DFT results

Formula & Symmetry & Theory & Remark & Highest zone-center phonon frequency [cm-1] \\
\hline
VW4GeSi9 & #107 & MACE-MPA-0 (machine-learned potential) & without LO-TO splitting & 405 \\
ScAlN2 & R-3m & r²SCAN & without LO-TO splitting & 762 \\